Computed values

With r2SCAN with HSE06's shift, we obtain for amorphous Nb-doped HfO₂ (6 cation % Nb) (remark: a learned potential made the glass) a theoretical Tauc optical gap of 4.77 eV and a real part of the refractive index at 633 nm of 2.115.
Calculations on amorphous Ti-Si-Nb-Ta-O (cation ratio Ti:Si:Nb:Ta = 50:22:15:13) with r2SCAN with HSE06's shift (remark: a learned potential made the glass) yield a theoretical Tauc optical gap of 4.31 eV and a real part of the refractive index at 633 nm of 2.052.
With r2SCAN with HSE06's shift, we obtain for amorphous Al38Hf33La29 oxide (remark: a learned potential made the glass) a theoretical Tauc optical gap of 5.84 eV and a real part of the refractive index at 633 nm of 1.938.
With r2SCAN with HSE06's shift, we obtain for amorphous Ta65Al27Hf8 oxide (remark: a learned potential made the glass) a theoretical Tauc optical gap of 4.85 eV and a real part of the refractive index at 633 nm of 1.987.